* cubic Ti6Co7Al16 intermetallic [#225]: HSE06 density of states within about 0.4 eV of the Fermi level 0.518 states/eV per atom
* half-Heusler PdTiGe, neutral Ti_Ge, 24-atom cell, from the pure elements: PET-MAD-S 1.6 (machine-learned potential) formation energy 2.89 eV
* tetragonal Ir2NiO6 (iridium nickel oxide) [#136], (001) slab, 4.6 Å film: LDA net magnetic moment 0.02 μB/atom
* orthorhombic ordered Hf0.5Ti0.5W7 [#65], neutral Hf_W (site 1 of 6), 32-atom cell: HSEsol density of states within about 0.4 eV of the Fermi level 0.458 states/eV per atom
* monoclinic Ba5Bi2O2 (barium bismuth oxide) [#12], (010) slab, 5.5 Å film: r2SCAN electron affinity 1.88 eV
* MnFe3Te4 [P-43m]: MACE-MPA-0 (machine-learned potential) (remark: not the ground state) bulk modulus 11 GPa
* CrPd2Au6 [C2/m], (010) surface, 6.0 Å film: r2SCAN (remark: not the ground state) surface energy 1.31 J/m2
* monoclinic Ru2Mo2CN [#6], neutral Ru_Mo (next to 2 C and 1 N), 36-atom cell, from the pure elements: MACE-MPA-0 (machine-learned potential) formation energy 0.62 eV
* monoclinic ordered Sn0.5Ge0.5O2 [#12], (001) slab, 22.3 Å film: HSE06 electron affinity 5.40 eV
* orthorhombic HfZrCuSi4 (hafnium zirconium copper silicide) [#63]: r2SCAN calculated band gap 0.00 eV
* tetragonal Mg3IrAu2 intermetallic [#123], (110) slab, 4.4 Å film: r2SCAN density of states within about 0.2 eV of the Fermi level 0.573 states/eV per atom
* monoclinic Hf2Nb16C15 (hafnium niobium carbide) [#12], middle pair: WC (remark: doubtful: it includes the strain energy of another functional's geometry) interaction energy of the pair (negative for attraction) 0.028 eV